DFT results

| crystal | space group | case | theory | result |
|---|---|---|---|---|
| Sr2PbO4-type Cd2SnO4 | - | - | DFT-HSE06 | longest distance from Sn to its first shell of neighbours 2.099 Å |
| Cu2CdSnSe3Te | Cm, No. 8 | (010) biaxial strain, ε = -0.5% | DFT-r2SCAN | longest distance from Sn to its first shell of neighbours 2.760 Å; strain normal to the (010) plane 0.437 % |
| TiZrSnS6 | Cm, No. 8 | (001) biaxial strain, ε = -1.6% | r2SCAN+D3(BJ) | longest distance from Sn to its first shell of neighbours 2.658 Å; strain normal to the (001) plane 1.129 % |
| Cu10InSn | C2/m, No. 12 | (010) biaxial strain, ε = -0.8% | DFT-r2SCAN | longest distance from Sn to its first shell of neighbours 2.731 Å; strain normal to the (010) plane 0.908 % |
| SnSTe | C2/m, No. 12 | (100) biaxial strain, ε = -1.6% | r2SCAN+rVV10 | longest distance from Sn to its first shell of neighbours 2.894 Å; strain normal to the (100) plane 1.630 % |
| alpha-PbO2-type SnO2 | - | - | DFT-r2SCAN | longest distance from Sn to its first shell of neighbours 2.107 Å |
| Ag10InSn | C2/m, No. 12 | (001) biaxial strain, ε = +3% | DFT-r2SCAN | longest distance from Sn to its first shell of neighbours 3.091 Å; strain normal to the (001) plane -4.921 % |
| Ca2SnSe2S | Imm2, No. 44 | (001) biaxial strain, ε = +0.75% | DFT-r2SCAN | longest distance from Sn to its first shell of neighbours 3.033 Å; strain normal to the (001) plane -0.476 % |
| orthorhombic SnS | Pnma, No. 62 | - | DFT-r2SCAN | longest distance from Sn to its first shell of neighbours 2.642 Å |
| SnSi4Ge2C | Cm, No. 8 | (001) biaxial strain, ε = -1.5% | DFT-r2SCAN | longest distance from Sn to its first shell of neighbours 2.623 Å; strain normal to the (001) plane 1.405 % |
| SnSi3 | Pmmn | -0.75% biaxial strain in the (010) plane | DFT-HSE06 | longest distance from Sn to its first shell of neighbours 2.597 Å; strain normal to the (010) plane 0.402 % |
| Ca2Ti2SnSiO10 | C2, No. 5 | (010) biaxial strain, ε = +2.25% | DFT-HSE06 | longest distance from Sn to its first shell of neighbours 1.928 Å; strain normal to the (010) plane -1.480 % |
| alpha-WSnO4 | - | (001) biaxial strain, ε = +1% | DFT-HSE06 | longest distance from Sn to its first shell of neighbours 2.392 Å; strain normal to the (001) plane -0.725 % |
| CuAgHgSnSe2Te2 | C2, No. 5 | (010) biaxial strain, ε = +1.6% | DFT-r2SCAN | longest distance from Sn to its first shell of neighbours 2.790 Å; strain normal to the (010) plane -2.291 % |
| BaAg2SnS4 | I222 | -2.4% uniaxial strain along [010] | DFT-HSE06 | longest distance from Sn to its first shell of neighbours 2.394 Å; mean transverse strain 0.770 % |
| Sn5Ge4Si | Imm2, No. 44 | under 2 GPa | DFT-r2SCAN | longest distance from Sn to its first shell of neighbours 2.749 Å; change in volume -3.309 % |
| Cu3Ti-type Cu3Sn | - | (001) biaxial strain, ε = -0.8% | DFT-r2SCAN | longest distance from Sn to its first shell of neighbours 2.773 Å; strain normal to the (001) plane 1.103 % |
| PbSi3C3Sn | Pm, No. 6 | (001) biaxial strain, ε = +1% | DFT-r2SCAN | longest distance from Sn to its first shell of neighbours 2.509 Å; strain normal to the (001) plane -0.588 % |
| SnBr2 | C2/m | at 6 GPa | r2SCAN+rVV10 | longest distance from Sn to its first shell of neighbours 2.934 Å; change in volume -15.35 % |
| BaCaAg2Sn2 | Imm2 | - | DFT-r2SCAN | longest distance from Sn to its first shell of neighbours 3.615 Å |